Calculated properties

* Ga-site Al with added H close to the a-SiO₂/a-InGaZnO₄ interface, 2.6 Å into the amorphous InGaZnO4 from interface 1: DFT-HSE06 (remark: one site in one model; not checked against measurements) binding energy (positive if bound) relative to interstitial H 6.0 Å into the amorphous InGaZnO₄, Fermi level at the VBM of amorphous InGaZnO₄ 0.16 eV, binding energy (positive if bound) relative to interstitial H 6.0 Å into the amorphous InGaZnO₄, Fermi level at mid-gap of amorphous InGaZnO₄ 0.16 eV, binding energy (positive if bound) relative to interstitial H 6.0 Å into the amorphous InGaZnO₄, Fermi level at the CBM of amorphous InGaZnO₄ 0.16 eV